With B3LYP, we obtain for MgZn5Se6 in P-62m, no. 189 a calculated lowest direct bandgap of 1.404 eV. Calculations on SnTe3 in P4/nmm, no. 129 (initial space group P21/m) with r²SCAN+rVV10 yield a bulk modulus of 49 GPa. Calculations on AlInSe2 in R3m with PET-OMAD-S (machine-learned potential) yield an arithmetic mean of the Voigt and Reuss shear moduli of 25.12 GPa, an E_Hill of 64.45 GPa, an elastic stiffness constant C11 of 85.45 GPa, an elastic stiffness constant C12 of 34.42 GPa, an elastic stiffness constant C13 of 28.38 GPa and an elastic stiffness constant C33 of 91.74 GPa. Calculations on W2Mn4GeSi in P4/mmm with hybrid DFT (HSE06) yield a lowest zone-centre optic mode frequency (negative when imaginary) of 134.3 1/cm. Calculations on Co3PtCu4 in P2/m with DFT-PBEsol yield an average DOS within approximately ±0.2 eV of the Fermi level of 0.974 states/eV per atom, a DOS spin polarization near E_F of -63.12 % and a highest spin moment of any atom of 1.715 μB. With DFT-PBEsol, we obtain for Ba2Fe2OSe2H2 in I4/mmm, no. 139 a bulk modulus of 59 GPa. Calculations on RhAsS in Pmn2_1, no. 31 (with the lattice vectors of CoAsS) with hybrid DFT (HSE06) yield a calculated energy band gap of 0.99 eV. In experiments on unstrained RhAsS (phase not stated), the band gap is 1.2 eV. Calculations on CdHg3Zn4Se8 in P3m1 (+1.6% biaxial strain in the (10-10) plane) with Stillinger-Weber (force field) yield an E_strained − E_unstrained of 3.935 meV/atom and a mean in-plane stress σ_∥ (positive = tensile) of 1.551 GPa. Calculations on ZrNi4S4 in I-42m, no. 121 with PBEsol+DMFT yield a largest persistent d-electron local moment in the paramagnet of 0.534 μB, a max. instantaneous d moment of 1.058 μB and a quasiparticle mass renormalization of 3.035. Calculations on PdAuIn2 in P-3m1, no. 164 with LAK yield an average DOS within approximately ±0.2 eV of the Fermi level of 0.429 states/eV per atom and an average v_F of 8.948 10⁵ m/s. With PET-OMat-S (machine-learned potential), we obtain for Ru2RhNiAl4 in P4mm an elastic stiffness constant C44 of 107.7 GPa, a Voigt-Reuss-Hill Poisson ratio ν_VRH of 0.267, an aggregate compressional wave velocity V_P of 6.512 km/s, a polycrystalline transverse sound velocity of 3.671 km/s and a Debye temperature Θ_D from the average sound velocity of 514.5 K. Calculations on Fe4Ga5Si3 in C2, no. 5 with MACE-MPA-0 (machine-learned potential) yield a ΔH_f of -0.08 eV/atom.